Crystal	Space group	Case	Theory	Remark	²⁹Si A-tensor principal component of least magnitude [MHz]	Intermediate-magnitude principal value of the ²⁹Si hyperfine tensor [MHz]	Silicon-29 hyperfine interaction along the principal axis of strongest coupling [MHz]
4H-carborundum	No. 186	F substituting for C next to vanadium substituting for Si, 4H polytype, charge 0, spin 1, on the hexagonal site of Si and the quasi-cubic site of C, about Cs symmetry, nucleus: Si with 4 C at 1.86 to 1.89 Å, 3.05 Å from the atom with the most spin, mean of 2 alike	HSE06 hybrid DFT	the isotropic part lacks core polarization	-4.13	-4.52	-5.84
zinc-blende SiGe	F-43m	Sn on Ge's site next to a vacancy of Si, an ordered alloy, charge -1, spin 1/2, about Cs symmetry, nucleus: Si with 4 Ge at 2.39 to 2.41 Å, 2.41 Å from the atom with the most spin, mean of 2 alike	HSE06 hybrid DFT	sensitive to the k-mesh; the isotropic part lacks core polarization	-2.39	-3.32	-16.5